{"compound": "the reaction MoCp2* + H* → Mo(Cp)* + CpH* on Si-terminated Mo5Si3(110)", "method": "harmonic transition-state theory on rev-vdW-DF2", "remark": "this method missed its lab check on barriers; the saddle is only one stage's, and another may be higher; the barrier may be far too high, as the path may not begin at the reactant's lowest pose; DFT didn't follow the whole path; the saddle is mainly another motion than the bond's breaking", "log10 of the forward rate constant in s⁻¹ (200 °C, per site at unit coverages)": -10.0, "log10 of the forward rate constant in s⁻¹ (300 °C, per site at unit coverages)": -6.0, "log10 of the forward rate constant in s⁻¹ (400 °C, per site at unit coverages)": -3.2, "log10 of the backward rate constant in s⁻¹ (300 °C, per site at unit coverages)": -12.0}
{"compound": "reaction Mo(CH2CHCH2)Cp(CO)2* + O* → Mo(CH2CHCH2)Cp(CO)* + CO2* on Mo(321)", "method": "harmonic transition-state theory on r²SCAN+rVV10//rev-vdW-DF2", "remark": "the same calculation in rev-vdW-DF2 missed its lab check on barriers; an adsorbate's ring lies on the surface, and has nearly left its metal; the barrier may be too low, as DFT didn't follow the whole path", "log10 of the forward rate constant in s⁻¹ (200 °C, per site at unit coverages)": -12.9, "log10 of the forward rate constant in s⁻¹ (300 °C, per site at unit coverages)": -8.4, "log10 of the forward rate constant in s⁻¹ (400 °C, per site at unit coverages)": -5.2, "log10 of the backward rate constant in s⁻¹ (300 °C, per site at unit coverages)": -5.7}
{"compound": "decomposition of surface-bound H2O2 to surface-bound OOH and H on Ir(111) with 7.8 coadsorbed CO per nm²", "system": "lateral cell area: 1.03 nm²", "method": "harmonic transition-state theory on r²SCAN+rVV10//rev-vdW-DF2", "remark": "the same calculation in rev-vdW-DF2 missed its lab check on clean surfaces' barriers; the layer rearranges into a higher form than its reference, and a lower one may exist", "log10 of the forward rate constant in s⁻¹ (200 °C)": 8.2, "log10 of the forward rate constant in s⁻¹ (300 °C)": 9.1, "log10 of the forward rate constant in s⁻¹ (400 °C)": 9.7}
{"compound": "dissociation of Rh(CH2CHCH2)3* into Rh(CH2CHCH2)2* and CH2CHCH2* on the Rh(211) surface precovered with CH2CHCH2 at 2.2 nm⁻²", "system": "lateral cell area: 1.78 nm²", "method": "harmonic transition-state theory on r²SCAN+rVV10//rev-vdW-DF2", "remark": "the same calculation in rev-vdW-DF2 missed its lab check on clean surfaces' barriers; no saddle, as the path falls straight to the products; the slab's lower magnetic state isn't used; may be too fast, as any rise to the separated fragments isn't counted", "log10 of the forward rate constant in s⁻¹ (200 °C)": 12.2, "log10 of the forward rate constant in s⁻¹ (300 °C)": 12.3, "log10 of the forward rate constant in s⁻¹ (400 °C)": 12.4, "log10 of the reaction probability per collision from the gas (300 °C, if the layer doesn't block it)": 0.0}
{"compound": "reaction Ru(cymene)* → Ru(cyclo[C(CH(CH2)(CH3))CHCHC(CH3)CHCH])* + H* on Ru(10-15)", "system": "cymene: p-cymene", "method": "harmonic transition-state theory on rev-vdW-DF2", "remark": "this method missed its lab check on barriers; an adsorbate's ring lies on the surface, and has nearly left its metal", "log10 of the forward rate constant in s⁻¹ (200 °C)": 9.9, "log10 of the forward rate constant in s⁻¹ (300 °C)": 10.4, "log10 of the forward rate constant in s⁻¹ (400 °C)": 10.9}
{"compound": "the reaction SiF2N(CH3)2* → SiFN(CH3)2* + F* on Co/Si-terminated CoSi2(110)", "method": "harmonic transition-state theory on optB88-vdW//rev-vdW-DF2", "remark": "the same calculation in rev-vdW-DF2 missed its lab check on barriers", "log10 of the forward rate constant in s⁻¹ (200 °C)": 7.1, "log10 of the forward rate constant in s⁻¹ (300 °C)": 8.2, "log10 of the forward rate constant in s⁻¹ (400 °C)": 9.0}
{"compound": "bond-breaking step Mo(CO)2* → Mo(CO)* + CO* on the Mo/Si-terminated (110) slab of tetragonal MoSi2", "method": "harmonic transition-state theory on r²SCAN+rVV10//rev-vdW-DF2", "remark": "the same calculation in rev-vdW-DF2 missed its lab check on barriers", "log10 of the forward rate constant in s⁻¹ (200 °C)": 4.8, "log10 of the forward rate constant in s⁻¹ (300 °C)": 6.2, "log10 of the forward rate constant in s⁻¹ (400 °C)": 7.3, "log10 of the backward rate constant in s⁻¹ (300 °C, per site at unit coverages)": 10.6}
{"compound": "surface dissociation step AlHF2* + * → AlHF* + F* on Al/Ru-terminated RuAl(110)", "method": "harmonic transition-state theory on RPBE//rev-vdW-DF2", "log10 of the forward rate constant in s⁻¹ (200 °C)": 7.8, "log10 of the forward rate constant in s⁻¹ (300 °C)": 8.7, "log10 of the forward rate constant in s⁻¹ (400 °C)": 9.4, "log10 of the backward rate constant in s⁻¹ (300 °C, per site at unit coverages)": 12.9, "log10 of the reaction probability per collision from the gas (300 °C)": 0.0}